compound; symmetry; case; method; remark; result
L12 CrPt3; Pm-3m; Bi on the Cr site, 1 in 8; HSE06; -; "near-Fermi-level density of states (DOS, window half-width ≈ 0.4 eV) 0.728 states/eV per atom; spin polarization around the Fermi energy 30.61 %; maximum spin magnetic moment on a single atom 3.592 μ_B"
CaNi4AsP2; P4/mmm; neutral As-on-P antisite defect, 32-atom cell; HSE06; -; near-Fermi-level density of states (DOS, window half-width ≈ 0.4 eV) 0.403 states/eV per atom
FeCoNiAl; F-43m; Ru substituting for Co, 1 in 8; GGA-PBEsol; -; "near-Fermi-level density of states (DOS, window half-width ≈ 0.4 eV) 0.952 states/eV per atom; spin polarization around the Fermi energy -55.12 %; maximum spin magnetic moment on a single atom 2.751 μ_B"
HfTi5V2N4; Pm; Mo on the vanadium site (site 1 of 2), 16.7% Mo; rev-vdW-DF2; -; near-Fermi-level density of states (DOS, window half-width ≈ 0.4 eV) 0.574 states/eV per atom
NiSi2; Fm-3m; -; GGA-PBEsol; -; near-Fermi-level density of states (DOS, window half-width ≈ 0.4 eV) 0.324 states/eV per atom
HfRhPtZn; I-4m2; -; r²SCAN; -; near-Fermi-level density of states (DOS, window half-width ≈ 0.4 eV) 0.280 states/eV per atom
HfTa7C8; P2/m; neutral Hf-on-Ta antisite defect (site 5 of 5), 32-atom cell; HSE06; -; near-Fermi-level density of states (DOS, window half-width ≈ 0.4 eV) 0.245 states/eV per atom
Hf3Zr3NiSb2; P31m; neutral Ni-on-Hf antisite defect, 27-atom cell; MS-B86bl; -; near-Fermi-level density of states (DOS, window half-width ≈ 0.4 eV) 0.701 states/eV per atom
YPdAs2; C2/m; neutral H in an interstitial position, 32-atom cell; r²SCAN; doubtful: the cells may differ in a second way, such as a distortion that only some of them made, so their differences needn't come from the stated change; near-Fermi-level density of states (DOS, window half-width ≈ 0.4 eV) 0.537 states/eV per atom
MgPt5Ag2; C2/m; -; GGA-PBEsol; -; near-Fermi-level density of states (DOS, window half-width ≈ 0.4 eV) 0.644 states/eV per atom
B2 CoFe; -; vanadium on the Co site, 1 in 16; LDA; doubtful; "near-Fermi-level density of states (DOS, window half-width ≈ 0.4 eV) 1.123 states/eV per atom; spin polarization around the Fermi energy -61.33 %; cell spin magnetic moment 63.75 μ_B; maximum spin magnetic moment on a single atom 2.508 μ_B"
Ca2PtSi; R3m; -; GGA-PBEsol; -; near-Fermi-level density of states (DOS, window half-width ≈ 0.4 eV) 0.677 states/eV per atom